Simulation summary

DFT-PBEsol run on Mo1 Te2, neutral Mo_Te in a sheet, 36-atom cell (remark: doubtful) finished: electron affinity = 4.11 eV
PW91 run on MoRuN2 (P63/mmc) (remark: doubtful: it includes the strain energy of another functional's geometry) finished: formation energy = -0.15 eV/atom
DFT-PBE run on Al1 O3 Sc1 (R3c) finished: lowest optical phonon at the zone centre (negative if imaginary) = 227.8 cm⁻¹, mean electronic relative permittivity = 4.193, long-wavelength refractive index (mean over directions) = 2.048, birefringence (extraordinary less ordinary index) = -0.061
optB88-vdW run on TaGe2 (P6222), (0001) surface, 13.6 Å film (remark: doubtful: it includes the strain energy of another functional's geometry) finished: surface energy = 1.70 J/m2
SevenNet-l3i5 (machine-learned potential) run on Fe4 Gd1 Sc1 (F-43m), neutral Gd_Sc, 24-atom cell, from the pure elements (remark: not the ground state) finished: formation energy = 0.85 eV
PBE0 run on Be2 Se2 Te3 Zn3 (Cm), Bi_Te (site 2 of 3), 1 in 9 (remark: doubtful) finished: computed widest gap near the Fermi level = 0.971 eV, net spin moment of the cell = 0.000 μB, largest spin moment on one atom = 0.000 μB
r²SCAN+D3(BJ) run on (110)-oriented Ag2 Cd1 Li1 surface (Fm-3m), 7.0 Å film (remark: doubtful: it includes the strain energy of another functional's geometry) finished: surface energy = 1.04 J/m2
DFT-PBEsol run on C2 I1 Nb3 (P-3m1), neutral V_C, 24-atom cell, from the pure elements finished: formation energy = 1.39 eV
DFT-PBEsol run on Al2 Ru3 Zr1 (P-3m1) finished: volume = 14.5 Å³/atom
rev-vdW-DF2 run on Mo1 Se2 Te2 W1 (P3m1), P_Se (site 1 of 4), 1 in 12 (remark: doubtful) finished: net spin moment of the cell = 0.423 μB, largest spin moment on one atom = 0.056 μB
MACE-MPA-0 (machine-learned potential) run on Ba1 Ge1 Sc1 Si1 (Amm2) (remark: without LO-TO splitting) finished: highest zone-center phonon frequency = 246 cm-1
DFT-PBE run on B11 TiAu (P4/nmm), neutral B interstitial, 32-atom cell finished: density of states within about 0.4 eV of the Fermi level = 0.614 states/eV per atom
MACE-MPA-0 (machine-learned potential) run on Ba1 Ca1 O6 Sn2 (Fm-3m) finished: bulk modulus = 143 GPa
PET-OMat-S (machine-learned potential) run on C2 Ta1 Ti1 (P4/mmm) finished: formation energy = -0.82 eV/atom
rSCAN run on (010)-oriented Bi1 Sb1 Se3 surface (Cc), 14.9 Å film finished: electron affinity = 4.16 eV
PBEsol+D3(BJ)-ATM run on In2Ga2SbP3 (Cmm2) finished: bulk modulus = 70 GPa